## BaCu(PO₄)F (P2₁2₁2₁, orthorhombic)
DFT-r2SCAN results
net magnetization: 0.12 μB per atom

## La2FePt3As4 (P-4m2)
DFT-r2SCAN results
net magnetization: 0.00 μB per atom

## Mn₃O₅F (C2/m, monoclinic)
r2SCAN+U results
net magnetization: 1.11 μB per atom

## Y₅Cu₂Al (I4/mcm, tetragonal)
DFT-r2SCAN results
net magnetization: 0.12 μB per atom